* SiC (P-6m2, hexagonal), (11-20) surface, thickness t = 9.3 Å: DFT-PBE electron affinity (EA) 4.30 eV [measured: SiC (6H, P63mc): electron affinity 3.3 eV]
* Mo3Se5S, ultrathin sheet: DFT-PBE (remark: doubtful) electron affinity (EA) 4.02 eV
* MgCaO2 (R-3m), (10-10) surface, 5.5 Å film: DFT-PBEsol electron affinity (EA) 2.28 eV
* GeSe, neutral Se vacancy in a sheet, 36-atom cell: DFT-HSE06 (remark: doubtful) electron affinity (EA) 3.59 eV
* Al2BN3, ultrathin sheet: DFT-PBEsol electron affinity (EA) 2.10 eV
* H4NBr (P-43m), (110) surface, 5.6 Å film: DFT-PBEsol electron affinity (EA) 1.85 eV
* Hf2ZrS6, ultrathin sheet: HSE03 electron affinity (EA) 5.05 eV
* HfGeO4 (Cmmm), (100) surface, 9.9 Å film: BLYP electron affinity (EA) 6.93 eV
* W3S5Te, ultrathin sheet: DFT-PBEsol (remark: doubtful) electron affinity (EA) 3.31 eV
* CsTlClI (P4mm, tetragonal), (110) surface, thickness t = 13.7 Å: DFT-PBEsol electron affinity (EA) 2.01 eV
* Ga3PAs2 (Imm2, orthorhombic), (010) surface, thickness t = 5.9 Å: HSE06@PBE electron affinity (EA) 4.64 eV
* MgCdSe2 (R3m), (11-20) surface, 6.5 Å film: HSE06@PBE electron affinity (EA) 3.57 eV
* H2ZnO2 (P-3m1, trigonal), ultrathin sheet, 4 layers thick: revPBE+D3(BJ) electron affinity (EA) 0.88 eV
* GaAlSb2 (R3m), (11-20) surface, 13.2 Å film: HSE06@PBE electron affinity (EA) 3.76 eV
* In2Sb2Se3Te3 (Cm), sheet, 2 layers: HSE06@PBE electron affinity (EA) 4.78 eV
* galena (PbS), (001) surface, thickness t = 14.8 Å: LAK electron affinity (EA) 3.10 eV [measured: PbS (Fm-3m): electron affinity 4.6 eV (300 K)]